Calculated properties

At the transition-state theory on HSE06-D3(BJ)//r2SCAN+rVV10 level, the reaction O-H* + MoF6 → O-MoF5* + HF at a full inhibitor layer of acetic acid (bound by AcOH + OH* → C2H3O2* + H2O; 3.4 per nm²), less one molecule per cell, on a-SiO2 (4.1 OH/nm²) (supercell area 1.45 nm², p_gas = 10 Pa) (remark: not checked against measurements; one patch of a glass that a learned potential made; the slab has a lower form; with estimated vibrations) shows a log10 of the net rate per site in s⁻¹, ignoring competing reactions (250 °C) of -5.5, a log10 of the net rate per site in s⁻¹, ignoring competing reactions (400 °C) of -4.2 and a log10 of the net rate per site in s⁻¹, ignoring competing reactions (550 °C) of -3.4.